When As on Si's site next to Si on C's site in 4H-SiC (P63mc) (4H polytype, charge 0, spin 1/2, on the hexagonal site of C and the quasi-cubic site of Si, about Cs symmetry, nucleus: C with 3 Si at 1.87 Å and 1 As at 1.98 Å, 1.98 Å from the atom with the most spin) is calculated with r2SCAN on HSE06 geometries (remark: this charge is never the stable one; in a test radical the isotropic part was over 25% off the all-electron value), the carbon-13 contact hyperfine coupling is 106 MHz and the dipolar part of the ¹³C hyperfine interaction, (A∥ − A_iso)/2 is 10.4 MHz.